DFT results

formula  symmetry  theory  remark  result
LaNiHg2  Cmcm  a learned potential, which relaxed it where DFT didn't  -  MLIP-optimized volume 20.81 Å³/atom; formation energy from geometry optimization with a machine learning interatomic potential alone -0.514 eV/atom; distance to the convex hull for the structure optimised solely with a machine-learnt potential -15 meV/atom
Li5MgSi2  P-4m2  r²SCAN  -  logarithmic average phonon frequency ω_log in r2SCAN 26.1 meV; electron–phonon coupling constant times mean square phonon energy in r2SCAN 297 meV²
Ho2TcIn  Fm-3m  PBEsol, quasi-harmonic to first order  -  direction-averaged linear CTE at 300 K from PBEsol 9.6 10⁻⁶/K; PBEsol mean coefficient of linear thermal expansion (CLTE) between 300 and 1000 K 9.9 10⁻⁶/K; GGA-PBEsol mean Grüneisen coefficient at 300 K 1.45; PBEsol thermal pressure coefficient at 300 K 2.74 MPa/K
barium disulfide  I4/mcm  r2SCAN+rVV10  -  dn_avg/dP 16.26 10⁻³ per GPa; maximum stress-optic coefficient 27.8 per TPa; maximum acousto-optic figure of merit M2 for longitudinal waves 18.99 10⁻¹⁵ s³/kg; Brillouin figure (n⁷p²/ρv)_max 346.9 10⁻⁹ m² s/kg
Zr3Re3SiP2  P-62m  PBEsol  -  intrinsic resistivity at 300 K 48.7 μΩ-cm
CaLaMg2  Fm-3m  isotropic Eliashberg theory in PBEsol  -  isotropic Migdal–Eliashberg critical temperature 0.3 K
HfN6  P63/m  r²SCAN  -  lowest principal plasma energy 1.92 eV; flat-surface solar absorptance 54 %; −ε1/ε2 at 800 nm 0.45; power reflection coefficient at 800 nm 55 %; T_vis (daylight, 10 nm thick film) 51 %; difference in reflectivity between polarization directions at a wavelength of 800 nm 8 points
scheelite-type lutetium orthoarsenate  -  r2SCAN with spin-orbit coupling  -  bandgap computed using r2SCAN with SOC 4.62 eV
ordered Na0.5Li0.5Br  Pmc21  HSE06  -  computed min. direct gap 5.60 eV
Ge6HBr5  P3m1  HSE06 with spin-orbit coupling  -  Eg,dir − Eg (HSE06+SOC) 0.00 eV; SOC-induced band gap narrowing (HSE06) 0.12 eV
CsSnSb  P63mc  r²SCAN  -  computed min. direct gap 0.51 eV
RhPS4  C2/m  r2SCAN, of the electrons alone  -  birefringence magnitude 1.068; refraction index 2.963
Al3CrO4(OH)4  R3m  r2SCAN+U+rVV10  -  computed VBM–CBM gap 4.14 eV
BaAuSi  P-6m2  PBEsol  -  V/N 26.3 Å³/atom
CaY2Te4  P2/m  HSE06  -  computed min. direct gap 1.23 eV
Li12BaSn  Fm-3c  r²SCAN  -  maximum local moment m_max 0.15 Bohr magnetons; μ0M 0.06 T; spin polarization ratio at the Fermi energy (absolute value) 30 %
MgCuSn  P4/nmm  r²SCAN  -  E_form -0.13 eV/atom
lithium rhodanide  Pmmn  r2SCAN+rVV10  -  ε(0) 8.7
Sc2WO6  P-31m  r²SCAN  -  mass per unit volume 6.05 g/cm^3; cohesion energy 6.77 eV/atom
RhBe6  P-6m2  r²SCAN  -  mass per unit volume 4.26 g/cm^3; E_compound − E_competing phases 46 meV/atom; DOS(EF) 0.18 per eV per atom
AgIBr  P-1  LDA  -  mass per unit volume 6.18 g/cm^3; DOS(EF) 0.53 per eV per atom
ScCoBC  P4/nmm  r²SCAN  -  maximum local moment m_max 1.34 Bohr magnetons; μ0M 0.00 T; spin polarization ratio at the Fermi energy (absolute value) 0.0 %; magnetic energy difference ΔE = E_other − EFM (lowest-energy other order) -21.2 meV per magnetic atom
K3BC2N2  I4/mmm  r2SCAN, of the electrons alone, at long wavelengths  -  birefringence magnitude 0.701; refraction index 1.893
Pb2DyTaO6  C2/c  a symmetry test for polarity (on r2SCAN's structure)  -  theoretical polarization switching field 0.0 MV/cm
Y3Tc  Pnma  PBEsol, at 300 K with vibrations  -  atomic volume at 300 K with phonon contributions (PBEsol) 26.03 Å³/atom
Na5Ge(PO4)3  R32  r²SCAN  -  high-frequency relative permittivity 2.50; lowest optical phonon frequency 40 cm^-1; maximum zone-center phonon frequency with LO-TO splitting 1187 cm^-1; reciprocal effective permittivity for polarons (1/ε∞ − 1/ε0) 0.317
BaGaSbO  Pmn21  r²SCAN  -  m*_DOS,e 0.80 m_0; lightest principal electron mass 0.13 m_0; maximum directional electron effective mass 1.43 m_0; CB to CB+1 separation ΔE at the CBM k-point 0.37 eV; m*_DOS,h 1.33 m_0; smallest principal effective mass of holes 0.11 m_0
TlAuSe  Cmcm  r2SCAN+rVV10  without LO-TO splitting  highest Γ-point phonon frequency 227 cm^-1
Ba2CaCl6  P-62m  HSE06  -  computed min. direct gap 5.38 eV
IrSbTe  P213  r²SCAN  -  E_form -0.48 eV/atom
yttrium hydride oxide  P4/nmm  r²SCAN  -  V/N 12.5 Å³/atom
lithium tetrachlorogallate  I-4  r2SCAN+rVV10, for one domain at 0 K  -  abs(d33) 0.0 pC/N